Calculated properties

Compound & Space group & Method & Result \\
\hline
C$_4$H$_{12}$N$_6$O$_4$S$_2$ & C2/c, no. 15 & r2SCAN+SOC & VB spin splitting 0.00 meV; coefficient α of the SOC-induced valence-band spin splitting 0.00 eV Å; conduction-band spin splitting 0.00 meV; CB spin-splitting coefficient α 0.00 eV Å \\
Fe$_5$Zn$_4$ & I4/mmm, no. 139 & DFT (r2SCAN) & site-projected magnetic moment of Zn -0.06 μB \\
RbAuF$_6$ & R$\bar{3}$, no. 148 & DFT (r2SCAN) & mean Bader atomic volume of rubidium 25.0 Å3; mean Bader atomic volume of gold 11.2 Å3; mean Bader atomic volume of fluorine 15.1 Å3 \\
Ca$_3$Ag$_3$P & Cmcm, no. 63 & DFT (r2SCAN) & density of states at the Fermi energy 0.31 per eV per atom \\
Ta$_2$Ru$_3$Ge & P4/mmm, no. 123 & DFT (r2SCAN) & N(E$_F$) including spin-orbit coupling 0.63 per eV per atom \\
La$_2$Rh$_3$Ge$_5$ & Ibam, no. 72 & DFT (r2SCAN) & elastic stiffness C11 208 GPa; elastic stiffness C12 92.3 GPa; elastic stiffness C13 98.3 GPa; elastic stiffness C22 203 GPa; elastic stiffness C23 93.8 GPa; elastic stiffness C33 158 GPa \\
Sm(CN$_2$)Cl & P2$_1$/m, no. 11 & r2SCAN shifted to the HSE06 gap & static index of refraction (electronic only) 2.10; optical dielectric constant 4.39; n at 589 nm 2.15; optical birefringence (λ → ∞) 0.447; Δn at 589 nm 0.495; ν$_d$ 29 \\
Ag$_6$Zn$_6$Sn & Immm, no. 71 & DFT (r2SCAN) & ΔH$_f$ 0.0 eV/atom \\
InSnSe$_3$ & P$\bar{3}$1m, no. 162 & r2SCAN+rVV10 shifted to the HSE06 gap & static index of refraction (electronic only) 3.04; optical dielectric constant 9.24; n at 589 nm 3.79; optical birefringence (λ → ∞) 0.415; Δn at 589 nm 0.642; lowest photon energy with direct absorption coefficient α$_{dir}$ ≥ 1 μm⁻¹ 1.50 eV \\
Zr$_2$Ni$_3$AgAl$_2$ & P3m1, no. 156 & DFT (r2SCAN) & position of the reflectivity dip 700 nm; reflectance at the dip minimum 40 % \\
LaAu2InGa & P4/nmm & DFT (r2SCAN) & Ga 4p PDOS at E$_F$ (states/eV/Ga atom) 0.39 \\
NiRh4Al5 & P4/mmm & DFT (r2SCAN) & elastic stiffness C11 325 GPa; elastic stiffness C12 142 GPa; elastic stiffness C13 159 GPa; elastic stiffness C33 294 GPa; elastic stiffness C44 124 GPa; elastic stiffness C66 124 GPa \\
Ba$_3$PtAg & Cmmm, no. 65 & DFT (r2SCAN) & interband imaginary permittivity ε″ at 0.5 eV 56; interband imaginary permittivity ε″ at 0.75 eV 31; interband imaginary permittivity ε″ at 1 eV 26; interband imaginary permittivity ε″ at 1.25 eV 20; interband imaginary permittivity ε″ at 1.5 eV 12; interband imaginary permittivity ε″ at 2 eV 5.7 \\
Au$_3$Zn$_2$In$_2$ & C2/m, no. 12 & DFT (r2SCAN) & density of states at the Fermi energy 0.29 per eV per atom \\
CuScHfS$_4$ & Imma, no. 74 & hybrid DFT (HSE06) & calculated band-gap energy 0.9 eV \\
Pb$_6$Se$_5$S & C2/m, no. 12 & r2SCAN+rVV10 & ΔH$_f$ -0.7 eV/atom \\
HfTcCoSn & F$\bar{4}$3m, no. 216 & DFT (r2SCAN) & color coordinate L* 76; a* value 1; CIELAB b* 7; C*$_{ab}$ 8 \\
Ca$_8$In$_2$SiN$_4$ & Ibam, no. 72 & r2SCAN+SOC & bandgap (r2SCAN, SOC included) 0.26 eV \\
La2MgAu4Ga3 & P-4m2 & DFT (r2SCAN) & interband imaginary permittivity ε″ at 0.5 eV 98; interband imaginary permittivity ε″ at 0.75 eV 41; interband imaginary permittivity ε″ at 1 eV 25; interband imaginary permittivity ε″ at 1.25 eV 22; interband imaginary permittivity ε″ at 1.5 eV 18; interband imaginary permittivity ε″ at 2 eV 16 \\
Hf$_6$TaSn & Pm$\bar{3}$, no. 200 & DFT (r2SCAN) & position of the reflectivity dip 510 nm; reflectance at the dip minimum 48 % \\
potassium peroxochromate & I$\bar{4}$2m, no. 121 & DFT (r2SCAN) & n-type DOS effective mass 6.6 mₑ; electron effective density of states (Nc) at 300 K 4.3e+20 cm^-3; energy separation to the next conduction band of the same spin 0.00 eV; energy of the opposite-spin conduction band minimum above the CBM 0.04 eV; valence-band hole effective mass 5.7 mₑ; hole DOS mass m$_{dh}$ 7.6 mₑ \\
Sn5Te6 & C2/m & hybrid DFT (HSE06) & calculated band-gap energy 0.0 eV \\
LiMg$_2$NpO$_6$ & R3, no. 146 & DFT (r2SCAN) & r2SCAN-calculated gap in the absence of spin-orbit effects 1.32 eV \\
Bi24O33(AsO4)2 & P222 & DFT (r2SCAN) & energy spacing of the two uppermost valence bands 0.33 eV \\
PbBi2Nb2O9 & I4/mmm & DFT (r2SCAN) & energy spacing of the two uppermost valence bands 0.66 eV \\
La$_2$Nb$_2$O$_5$Se$_2$ & I4/mmm, no. 139 & DFT (r2SCAN) & La 5d electron count per atom (filled states) 1.4; centroid of the occupied La 5d PDOS (E$_F$ = 0) -4.78 eV; La 4f electron count per atom (filled states) 0.2; centroid of the occupied La 4f PDOS (E$_F$ = 0) -3.71 eV; Nb 4d electron count per atom (filled states) 2.9; centroid of the occupied Nb 4d PDOS (E$_F$ = 0) -5.09 eV \\
tetragonal PTO & - & hybrid DFT (HSE06) & calculated direct gap E$_g$^dir 3.98 eV; calculated band gap in the presence of spin-orbit coupling 3.04 eV; calculated SOC-corrected minimum direct gap 3.71 eV \\
Ti$_5$Si$_2$Sb & I4/mcm, no. 140 & DFT (r2SCAN) & color coordinate L* 75; a* value -1; CIELAB b* 6; C*$_{ab}$ 6 \\
CoAuSb2 & P-3m1 & DFT (r2SCAN) & Co 3d PDOS at E$_F$ (states/eV/Co atom) 0.87; Au 5d PDOS at E$_F$ (states/eV/Au atom) 0.13; Sb 5s PDOS at E$_F$ (states/eV/Sb atom) 0.073; Sb 5p PDOS at E$_F$ (states/eV/Sb atom) 0.37 \\
TlAg$_2$CrCl$_8$ & P2/m, no. 10 & r2SCAN+U+rVV10 shifted to the HSE06 gap & calculated blueshift of the absorption onset from the bandgap 0.46 eV; lowest photon energy with direct absorption coefficient α$_{dir}$ ≥ 10 μm⁻¹ 2.21 eV; direct absorption coefficient at 589 nm 5.3 per μm; ideal solar cell efficiency η (thickness L = 0.5 μm, direct absorption) 20.2 % \\
Ce$_8$Re$_{13}$B$_{12}$ & R$\bar{3}$m, no. 166 & DFT (r2SCAN) & volume-normalised absorption cross-section of a small spherical particle in water over 400–700 nm 10 μm²/μm³; volume-normalised absorption cross-section of a small spherical particle in water over 700–1350 nm 3.7 μm²/μm³ \\
BaRh2Ga2 & I4/mmm & DFT (r2SCAN) & optical reflectivity R at 450 nm 51 %; optical reflectivity R at 550 nm 47 %; optical reflectivity R at 633 nm 55 %; optical reflectivity R at 650 nm 55 % \\